MgCu4Bi (F-43m), Sn substituting for Bi, 1 in 4 | SG4 | DOS within ~0.4 eV of E_F: 0.297 states/eV per atom
BaSrZn2 (P4/mmm), point defect H_i^{0}, 32-atom supercell, elemental reference states | MACE-MPA-0 (machine-learned potential) | defect formation energy: -0.37 eV
Nb4GaSb2 (I4/mcm), (101) surface, 11.2 Å film | r²SCAN | average distance from each atom to its closest neighbor: 2.684 Å | film thickness (nucleus to nucleus): 10.07 Å | shortest interatomic distance: 2.522 Å
SrSc2In3 (P4/mmm), point defect Pb_In (14-fold site), substituted fraction x = 1/12 | HSEsol | DOS within ~0.4 eV of E_F: 0.507 states/eV per atom
Mg3Y3Zn2Al (P-62m), (10-10) surface plane, 19.7 Å thick film | r²SCAN | DOS within ~0.2 eV of E_F: 0.706 states/eV per atom
Ca4Bi2O (I4/mmm), neutral Ca vacancy (10-fold site), 35-atom cell | r²SCAN | maximum atomic displacement in the host lattice: 0.352 Å
ZrZn3 (P63/mmc), point defect V_Zr^{0}, zinc-rich, 24 atoms/cell | GGA-PBEsol | defect formation energy: 1.04 eV
Y3Sc2InN6 (Pmm2) | SevenNet-l3i5 (machine-learned potential) | average volume per atom: 13.5 A^3/atom
PdNi7 (P4/mmm), point defect Cu_Ni (site 2 of 4), 14.3% Cu substitution | DFT-LDA | DOS within ~0.4 eV of E_F: 1.509 states/eV per atom | electron spin polarization in an energy window around E_F: -50.42 % | net magnetic moment of the simulation cell (spin only): 3.513 Bohr magnetons | largest single-site spin moment (m_max): 0.674 Bohr magnetons
ZrNbGa (P4/nmm) | r²SCAN | cell parameter a: 3.860 Å | cell length c: 7.620 Å
Pt2NiAgAl6 (P3m1), (11-20) surface plane, 4.2 Å thick film | r²SCAN (remark: doubtful) | DOS within ~0.2 eV of E_F: 0.429 states/eV per atom
Sr2Pd4PSb3 (P-4m2), point defect Sn_Sb (4-fold site), substituted fraction x = 1/12 | OFR2 | DOS within ~0.4 eV of E_F: 0.493 states/eV per atom
Ir3Si (I4/mcm), (101) surface plane, 10.9 Å thick film | HSE | calculated energy gap: 0.00 eV
Cs2NbBr2I4 (I4/mmm), point defect Fe_Nb, substituted fraction x = 1/4 | r²SCAN | DOS within ~0.4 eV of E_F: 0.173 states/eV per atom | electron spin polarization in an energy window around E_F: -87.02 % | net magnetic moment of the simulation cell (spin only): 3 Bohr magnetons | largest single-site spin moment (m_max): 3.924 Bohr magnetons
Mg5Y3 (Cmmm) | r²SCAN+SOC | DOS within ~0.4 eV of E_F: 0.764 states/eV per atom
Fe5Si (Cmmm), (010) surface plane, 17.7 Å thick film | r²SCAN | total magnetic moment per atom: 2.14 μB/atom
Mo2SeTe3, point defect Mo_Se^{0} in a sheet, 36-atom supercell, elemental reference states | PET-OMAD-S (machine-learned potential) | defect formation energy: 4.41 eV
Ca2GaGeAs (P21/m) | GGA-PBEsol | bulk modulus B_0: 34 GPa
Ga6PAs2Sb3 (Cm), point defect Sb_As^{0} (site 2 of 2), 36-atom supercell, elemental reference states | HSE (remark: doubtful: it includes the strain energy of another functional's geometry) | defect formation energy: 0.59 eV
alpha-neptunium, (001) surface plane, 5.9 Å thick film | HSE | calculated energy gap: 0.00 eV [experiment: bulk Np (Pnma): band gap = 0 eV (a metal, no gap)]
WMo2Cr (F-43m), (110) surface plane, 4.3 Å thick film | MACE-MPA-0 (machine-learned potential) | surface energy: 2.60 J/m^2
Ga2Al2PSbAs2 (Pm) | GAM | Hill-averaged shear modulus G_H: 40.17 GPa | VRH Young's modulus: 97.55 GPa | ω_max(Γ) of the simulation cell: 386.3 cm-1 | enthalpy of mixing ΔH_mix from the Pmm2 end members Ga2Al2PAs3 and Ga2Al2PSb3: 19.28 meV/atom | ν (Hill average): 0.214 | empirical Vickers hardness estimate: 6.066 GPa
In5Ga2AsSb6 (P1), point defect V_Sb^{0} (site 1 of 6), supercell of 28 atoms | HSE | calculated electronic gap between occupied and empty levels: 0.000 eV
Np4SO3 (Pm-3m), point defect Ta_Np (next to 4 O and 2 S), 6.25% Ta substitution | GGA-PBEsol (remark: doubtful) | DOS within ~0.4 eV of E_F: 1.997 states/eV per atom | electron spin polarization in an energy window around E_F: 72.80 %
In4HfSn2O12 (P1) | MVS | electron effective mass m*: 0.26 m_e
VMnGaC (P-3m1), point defect Ti_Mn, substituted fraction x = 1/8 | GGA-PBEsol | cell parameter a: 2.891 Å | cell length c: 12.53 Å | average nearest-neighbor distance at the 3-coordinate dopant site: 2.067 Å | change in average atomic volume: 0.844 %
H2MnOCl2 (Pnma), P substituting for O, 12.5% P | r²SCAN (remark: doubtful: the result may have an error that comes from the set-up or the analysis) | largest single-site spin moment (m_max): 4.372 Bohr magnetons
NiTi2O5 (Cmcm), (001) surface plane, 9.8 Å thick film | HISS | calculated energy gap: 4.43 eV
Ba2SnSiS6 (C2) | r²SCAN | average volume per atom: 27.3 A^3/atom
CsKCd2Sb2 (P-3m1), (11-20) surface, 7.2 Å film | GGA-PBEsol | ionization potential: 3.76 eV
Hf2S3, (010)-oriented film, ~11 Å thick, outermost S replaced by O | r²SCAN | DOS within ~0.2 eV of E_F: 0.392 states/eV per atom
La6CuSe5 (C2/m) | GGA-PBEsol | average volume per atom: 27.2 A^3/atom